Calculated properties

According to r2SCAN+rVV10, Ta3TeBr7 in Cm has a mdh* of 13 m_e, a Nv at 300 K of 1.1e+21 cm^-3 and a valence-band separation Ev1 − Ev2 of 0.02 eV.
According to DFT-r2SCAN, La2CuAl7 in P-4m2 has a spectral reflectance R(λ) at 450 nm of 59 %, a spectral reflectance R(λ) at 550 nm of 62 %, a spectral reflectance R(λ) at 633 nm of 62 % and a spectral reflectance R(λ) at 650 nm of 62 %.
At the DFT-r2SCAN level, TcTeS in F-43m shows an ωp of 0.38 eV, a Fermi velocity vF (rms) of 2.25 ×10⁵ m/s and an interconnect figure of merit ρλ of 791 ×10⁻¹⁶ Ω m².
At the DFT-r2SCAN level, Sc5MgGa4 in P4/mmm shows an average volume of scandium atoms by Bader partitioning of 13.2 Å³, an average volume of magnesium atoms by Bader partitioning of 13.9 Å³ and an average volume of gallium atoms by Bader partitioning of 26.7 Å³.